Within RPBE//rev-vdW-DF2, the Langmuir–Hinshelwood step SiH4* + F* → SiH3* + HF* on F-precovered (16.3 F per nm²), Si-terminated NbSi2(10-12) (1.53 nm² cell) (remark: not checked against measurements; the surface itself rearranges; it may split as it lands; the layer rearranges into a higher form than its reference, and a lower one may exist; the layer has a lower arrangement that the search missed; may include a further rebuilding of the surface) is found to have a reaction energy (each species adsorbed separately) of 1.54 eV. Within r2SCAN+rVV10, the reaction CH3* + H* → CH4(g) (recombinative desorption) at two bonded surface atoms (Ga-CH3 and N-H) on otherwise clean GaN(10-10), strained by −1.5% in its plane (1.28 nm² cell) (remark: not checked against measurements) is found to have a reaction energy (to the separated products) of 1.70 eV, a reaction energy (to the adsorbed products, before desorption) of 1.42 eV and a desorption energy of the gaseous product of 0.27 eV.